Simulation summary

Formula, System, Functional, Remark, Result
Si-Ge bond breaking by HF2⁻(aq) in SiGe modeled as a Si(GeH3)2(OH)-GeH3 cluster, "3 additional explicit water molecules, 1 M etchant, associative mechanism", PBE0-D3(BJ)/SMD//B3LYP-D4, this method missed its lab check; the change with temperature is unreliable; ωB97M-V's barriers for Ge and SiGe are far above those from measured etch rates, log10 of the per-bond transition state theory rate in s⁻¹ at 80 °C in 1 M etchant 1.4
Si–C bond cleavage in Si(OH)2F-CH2SiH3 (SiC or SiCO cluster model) via acid hydrolysis with H3O⁺ in water, "3 additional explicit water molecules, 1 M etchant, direct pathway without adduct formation", LC-ωPBE-D3(BJ)/SMD//B3LYP-D4, "this method missed its lab check; the change with temperature is unreliable; probably too high, as the hydronium must stay beside the bond", log10 of the per-bond transition state theory rate in s⁻¹ at 80 °C in 1 M etchant -14.8; log10 of the per-bond transition state theory rate in s⁻¹ at 160 °C in 1 M etchant -11.3
aqueous cleavage of the Si-O bond of Si(CH=CH2)(OH)2-OSiH3 (a cluster model of a low-k film or a silane's monolayer) by acid hydrolysis with H3O⁺, "3 additional explicit water molecules, 1 M etchant, associative mechanism", PBE0-D3(BJ)/SMD//B3LYP-D4, "this method missed its lab check; the change with temperature is unreliable; a structure keeps a stray imaginary mode; probably too high, as the hydronium must stay beside the bond", log10 of the per-bond transition state theory rate in s⁻¹ at 80 °C in 1 M etchant -1.7; log10 of the per-bond transition state theory rate in s⁻¹ at 160 °C in 1 M etchant -0.9
Si–O bond cleavage by aqueous H2F3⁻ in the low-k organosilicate cluster model Si(CH3)3-OSiH3, "3 additional explicit water molecules, 1 M etchant, direct pathway without adduct formation", ωB97M-V/C-PCM//B3LYP-D4, this method missed its lab check; the change with temperature is unreliable, log10 of the per-bond transition state theory rate in s⁻¹ at 80 °C in 1 M etchant -2.3